First-principles data

Calculations on ordered PtSe$_{0.75}$S$_{1.25}$ in Pm, no. 6 with HSE06+D3(BJ) (remark: doubtful: it includes the strain energy of another functional's geometry) yield an energy of mixing from PtS2 and PtSe2 in the R-3m structure of 6.327 meV/atom.